Computed values

- NaLaSeS (No. 160): r2SCAN+rVV10 shortest La–S distance 2.89 Å, shortest La–Se distance 3.01 Å, shortest Na–Se distance 3.02 Å
- Sr$_2$CoSbO$_6$ (No. 12): r2SCAN+U size of the spin moment per cobalt atom with spin-orbit interaction included 2.98 μ_B
- V2WBr12 (C2/m): r2SCAN+U+rVV10 vanadium 3d occupation number per atom 3.5, DOS-weighted average of E − E$_{VBM}$ over occupied V 3d states -1.89 eV, tungsten 5d occupation number per atom 4.3, bromine 4p occupation number per atom 5.3, DOS-weighted average of E − E$_{VBM}$ over occupied Br 4p states -2.28 eV
- NiPt$_2$ (No. 139): DFT (r2SCAN) logarithmic volume derivative of the magnetic moment 0.63, bulk modulus 245 GPa